D022 HfGa3 by RPBE (remark: not checked against measurements) => ballistic conductance per area (across the (001) plane) 0.453 ×10¹⁵ S/m², ballistic conductance per area (across the (100) plane) 0.520 ×10¹⁵ S/m², ballistic conductance per area (across the (110) plane) 0.475 ×10¹⁵ S/m², ballistic conductance per area (across the (101) plane) 0.517 ×10¹⁵ S/m², ballistic conductance per area (across the (111) plane) 0.478 ×10¹⁵ S/m², ballistic conductance per area (mean over all planes) 0.492 ×10¹⁵ S/m²
orthorhombic NiAs2 (space group Pbca, No. 61), r2SCAN-relaxed structure, a < b < c by DFT-HSE06 => ballistic conductance per area (across the (001) plane) 0.117 ×10¹⁵ S/m², ballistic conductance per area (across the (100) plane) 0.0979 ×10¹⁵ S/m², ballistic conductance per area (across the (010) plane) 0.101 ×10¹⁵ S/m², ballistic conductance per area (across the (110) plane) 0.102 ×10¹⁵ S/m², ballistic conductance per area (across the (101) plane) 0.104 ×10¹⁵ S/m², ballistic conductance per area (across the (011) plane) 0.113 ×10¹⁵ S/m²
B2 RhAl (space group Pm-3m) by r²SCAN + spin-orbit coupling (remark: not checked against measurements) => ballistic conductance per area (across the (001) plane) 0.465 ×10¹⁵ S/m², ballistic conductance per area (across the (110) plane) 0.411 ×10¹⁵ S/m², ballistic conductance per area (across the (111) plane) 0.418 ×10¹⁵ S/m², ballistic conductance per area (mean over all planes) 0.430 ×10¹⁵ S/m²
YIr3 (space group R-3m), r2SCAN structure by DFT-PBEsol => ballistic conductance per area (across the (0001) plane) 0.546 ×10¹⁵ S/m², ballistic conductance per area (across the (10-10) plane) 0.498 ×10¹⁵ S/m², ballistic conductance per area (across the (11-20) plane) 0.498 ×10¹⁵ S/m², ballistic conductance per area (across the (10-11) plane) 0.501 ×10¹⁵ S/m²
Mg5Tl2 (space group Ibam), r2SCAN structure, axes c < a < b by DFT-r2SCAN => ballistic conductance per area (across the (001) plane) 0.449 ×10¹⁵ S/m², ballistic conductance per area (across the (100) plane) 0.423 ×10¹⁵ S/m², ballistic conductance per area (across the (010) plane) 0.465 ×10¹⁵ S/m², ballistic conductance per area (across the (110) plane) 0.450 ×10¹⁵ S/m², ballistic conductance per area (across the (101) plane) 0.456 ×10¹⁵ S/m², ballistic conductance per area (across the (011) plane) 0.451 ×10¹⁵ S/m²
C15 LaOs2 (space group Fd-3m, No. 227), r2SCAN-optimized geometry by DFT-PBEsol => ballistic conductance per area (across the (001) plane) 0.701 ×10¹⁵ S/m², ballistic conductance per area (across the (110) plane) 0.693 ×10¹⁵ S/m², ballistic conductance per area (across the (111) plane) 0.695 ×10¹⁵ S/m²
cubic LuPb3 (space group Pm-3m, No. 221), r2SCAN-optimized geometry by r²SCAN + spin-orbit coupling => ballistic conductance per area (across the (001) plane) 0.535 ×10¹⁵ S/m², ballistic conductance per area (across the (110) plane) 0.531 ×10¹⁵ S/m², ballistic conductance per area (across the (111) plane) 0.522 ×10¹⁵ S/m²
ZrAs2 (space group Pnma), r2SCAN structure, axes b < a < c by DFT-r2SCAN => ballistic conductance per area (across the (111) plane) 0.108 ×10¹⁵ S/m²
BaIrIn2 (space group Cmcm), r2SCAN structure, axes a < c < b by r²SCAN + spin-orbit coupling => ballistic conductance per area (across the (001) plane) 0.319 ×10¹⁵ S/m², ballistic conductance per area (across the (100) plane) 0.388 ×10¹⁵ S/m², ballistic conductance per area (across the (010) plane) 0.210 ×10¹⁵ S/m², ballistic conductance per area (across the (110) plane) 0.373 ×10¹⁵ S/m², ballistic conductance per area (across the (101) plane) 0.383 ×10¹⁵ S/m², ballistic conductance per area (across the (011) plane) 0.310 ×10¹⁵ S/m²
LuPd2Sn (space group Fm-3m), r2SCAN structure by r²SCAN + spin-orbit coupling => ballistic conductance per area (across the (001) plane) 0.514 ×10¹⁵ S/m², ballistic conductance per area (across the (110) plane) 0.544 ×10¹⁵ S/m², ballistic conductance per area (across the (111) plane) 0.556 ×10¹⁵ S/m²
Pd3B (space group Pnma), r2SCAN structure, axes c < a < b by LAK => ballistic conductance per area (across the (111) plane) 0.573 ×10¹⁵ S/m²
cubic HfOs (space group Pm-3m, No. 221), r2SCAN-optimized geometry by LAK => ballistic conductance per area (across the (001) plane) 0.203 ×10¹⁵ S/m², ballistic conductance per area (across the (110) plane) 0.209 ×10¹⁵ S/m², ballistic conductance per area (across the (111) plane) 0.211 ×10¹⁵ S/m²
Pd5Ga3 (space group Pbam), r2SCAN structure, axes c < a < b by DFT-PBEsol => ballistic conductance per area (across the (001) plane) 0.458 ×10¹⁵ S/m², ballistic conductance per area (across the (100) plane) 0.401 ×10¹⁵ S/m², ballistic conductance per area (across the (010) plane) 0.382 ×10¹⁵ S/m², ballistic conductance per area (across the (110) plane) 0.394 ×10¹⁵ S/m², ballistic conductance per area (across the (101) plane) 0.443 ×10¹⁵ S/m², ballistic conductance per area (across the (011) plane) 0.457 ×10¹⁵ S/m²
La3Pt4Zn4 (space group Immm), r2SCAN structure, axes a < b < c by DFT-HSE06 => ballistic conductance per area (across the (001) plane) 0.305 ×10¹⁵ S/m², ballistic conductance per area (across the (100) plane) 0.478 ×10¹⁵ S/m², ballistic conductance per area (across the (010) plane) 0.397 ×10¹⁵ S/m², ballistic conductance per area (across the (110) plane) 0.475 ×10¹⁵ S/m², ballistic conductance per area (across the (101) plane) 0.471 ×10¹⁵ S/m², ballistic conductance per area (across the (011) plane) 0.377 ×10¹⁵ S/m²
cubic PdH (space group Fm-3m, No. 225), r2SCAN-optimized geometry by r²SCAN + spin-orbit coupling (remark: the lattice has imaginary phonons at 295 K in one or more functionals) => ballistic conductance per area (across the (001) plane) 0.839 ×10¹⁵ S/m², ballistic conductance per area (across the (110) plane) 0.844 ×10¹⁵ S/m², ballistic conductance per area (across the (111) plane) 0.824 ×10¹⁵ S/m²
ZrCo3B2 (space group P6/mmm), r2SCAN structure by DFT-r2SCAN (remark: the lattice has imaginary phonons at 295 K in one or more functionals) => ballistic conductance per area (across the (0001) plane) 1.12 ×10¹⁵ S/m², ballistic conductance per area (across the (10-10) plane) 0.411 ×10¹⁵ S/m², ballistic conductance per area (across the (11-20) plane) 0.406 ×10¹⁵ S/m², ballistic conductance per area (across the (10-11) plane) 0.960 ×10¹⁵ S/m²
orthorhombic Zr3Cu4Si4 (space group Immm, No. 71), r2SCAN-relaxed structure, a < b < c by DFT-PBEsol => ballistic conductance per area (across the (111) plane) 0.393 ×10¹⁵ S/m²
ε-Au3In, a < b setting by TASK (remark: not checked against measurements) => ballistic conductance per area (across the (001) plane) 0.730 ×10¹⁵ S/m², ballistic conductance per area (across the (100) plane) 0.836 ×10¹⁵ S/m², ballistic conductance per area (across the (010) plane) 0.819 ×10¹⁵ S/m², ballistic conductance per area (across the (110) plane) 0.845 ×10¹⁵ S/m², ballistic conductance per area (across the (101) plane) 0.811 ×10¹⁵ S/m², ballistic conductance per area (across the (011) plane) 0.781 ×10¹⁵ S/m²
L12 Cu3Au (space group Pm-3m), r2SCAN structure by r²SCAN + spin-orbit coupling => ballistic conductance per area (across the (001) plane) 0.737 ×10¹⁵ S/m², ballistic conductance per area (across the (110) plane) 0.788 ×10¹⁵ S/m², ballistic conductance per area (across the (111) plane) 0.787 ×10¹⁵ S/m²
tetragonal Y2Au2Sn (space group P42/mnm, No. 136), r2SCAN-optimized geometry by LAK => ballistic conductance per area (across the (001) plane) 0.373 ×10¹⁵ S/m², ballistic conductance per area (across the (100) plane) 0.195 ×10¹⁵ S/m², ballistic conductance per area (across the (110) plane) 0.197 ×10¹⁵ S/m², ballistic conductance per area (across the (101) plane) 0.324 ×10¹⁵ S/m², ballistic conductance per area (across the (111) plane) 0.299 ×10¹⁵ S/m²
tetragonal BaPdSn3 (space group I4mm, No. 107), r2SCAN-optimized geometry by DFT-r2SCAN => ballistic conductance per area (across the (001) plane) 0.300 ×10¹⁵ S/m², ballistic conductance per area (across the (100) plane) 0.402 ×10¹⁵ S/m², ballistic conductance per area (across the (110) plane) 0.397 ×10¹⁵ S/m², ballistic conductance per area (across the (101) plane) 0.398 ×10¹⁵ S/m², ballistic conductance per area (across the (111) plane) 0.395 ×10¹⁵ S/m²
tetragonal NbTe4 (space group P4/mcc, No. 124), r2SCAN-optimized geometry by LAK (remark: without dispersion, so weakly bound layers or chains may lie too far apart) => ballistic conductance per area (across the (001) plane) 0.250 ×10¹⁵ S/m², ballistic conductance per area (across the (100) plane) 0.117 ×10¹⁵ S/m², ballistic conductance per area (across the (110) plane) 0.117 ×10¹⁵ S/m², ballistic conductance per area (across the (101) plane) 0.204 ×10¹⁵ S/m², ballistic conductance per area (across the (111) plane) 0.179 ×10¹⁵ S/m²
hexagonal LiAuSn (space group P63/mmc, No. 194), r2SCAN-optimized geometry by DFT-r2SCAN => ballistic conductance per area (across the (0001) plane) 0.645 ×10¹⁵ S/m², ballistic conductance per area (across the (10-10) plane) 0.488 ×10¹⁵ S/m², ballistic conductance per area (across the (11-20) plane) 0.488 ×10¹⁵ S/m², ballistic conductance per area (across the (10-11) plane) 0.583 ×10¹⁵ S/m²
orthorhombic ScCuSi (space group Pnma, No. 62), at the r2SCAN equilibrium geometry, lattice constants ordered b < a < c by DFT-r2SCAN => ballistic conductance per area (across the (001) plane) 0.244 ×10¹⁵ S/m², ballistic conductance per area (across the (100) plane) 0.156 ×10¹⁵ S/m², ballistic conductance per area (across the (010) plane) 0.246 ×10¹⁵ S/m², ballistic conductance per area (across the (110) plane) 0.229 ×10¹⁵ S/m², ballistic conductance per area (across the (101) plane) 0.208 ×10¹⁵ S/m², ballistic conductance per area (across the (011) plane) 0.241 ×10¹⁵ S/m²